Computed values

| crystal | symmetry | functional | mixing energy relative to TeAsCl and TeBiCl in the P63mc structure [meV per atom] |
|---|---|---|---|
| Te$_4$BiAs$_3$Cl$_4$ | No. 8 | HSE06+D3 | 7.445 |